Calculated properties

| Compound | Space group | Theory | Volume per atom [Å^3/atom] |
|---|---|---|---|
| WMoSe4 | P-3m1 | PET-OMAD-S+D3(BJ) (machine-learned potential) | 18.8 |